First-principles data

Crystal & Space group & Case & Method & Remark & Result \\
\hline
Gd$_3$AlO & P$\bar{4}$m2 & - & PBEsol & - & E$_{form}$ -1.43 eV per atom \\
MnPd$_2$In & Fm$\bar{3}$m & ε$_{biax}$ = +1.5% in the (001) plane, all other strains zero & MACE-MPA-0 (machine-learned potential) & - & frequency of the lowest Γ-point optical mode (negative values denote imaginary frequencies) 101.1 cm⁻¹ \\
Ca$_4$Mg$_4$Sn$_3$Ge & I4mm & - & r²SCAN+SOC & - & E$_{form}$ -0.62 eV per atom \\
Ga$_4$NP$_2$Bi & R3m & - & r2SCAN & - & E$_{form}$ -0.09 eV per atom \\
Hg3ZnTe4 & Pm & -2.4% uniaxial strain along [100] & HSE06 & - & calculated direct band gap 0.496 eV \\
BeCd$_2$ZnTe$_4$ & R3m & - & r2SCAN & doubtful: two programs disagree under PBEsol & average lattice thermal conductivity at room temperature 3.881 W/mK; isotopically pure lattice thermal conductivity κ$_{pure}$ at room temperature, averaged over x, y and z 3.962 W/mK \\
Sc$_2$InN$_3$ & P$\bar{3}$m1 & ε$_{biax}$ = -3.6% in the (0001) plane, all other strains zero & PBEsol & - & strain energy per atom 53.65 meV/atom; average in-plane stress (σ$_{xx}$ + σ$_{yy}$)/2 (tensile > 0) -21.93 GPa \\
SnGe$_4$C & I$\bar{4}$m2 & at 2 gigapascals & r2SCAN & - & a-axis length 3.813 Å; unit-cell parameter c 16.61 Å; mass density 5.794 g/cm^3; average nearest-neighbor distance 2.304 Å; minimum distance from Sn to its nearest neighbors 2.539 Å; longest Sn bond length in the first coordination shell 2.539 Å \\